DFT results

## Sb8Se9 (space group R-3m, rhombohedral)
r²SCAN+rVV10 results
plasma frequency ωp: 0.39 eV
vF,rms: 2.56 ×10⁵ m/s
smallest principal plasma frequency: 0.23 eV
maximum Drude plasma frequency: 0.44 eV
electrical resistivity times electron mean free path (ρ·λ) for transport along the best axis: 771 ×10⁻¹⁶ Ω m²

## HfScZr14 (space group Amm2, orthorhombic)
DFT-r2SCAN results
plasma frequency ωp: 2.09 eV
vF,rms: 2.05 ×10⁵ m/s
ρ0λ product: 25.1 ×10⁻¹⁶ Ω m²
smallest principal plasma frequency: 1.95 eV
maximum Drude plasma frequency: 2.15 eV
electrical resistivity times electron mean free path (ρ·λ) for transport along the best axis: 22.7 ×10⁻¹⁶ Ω m²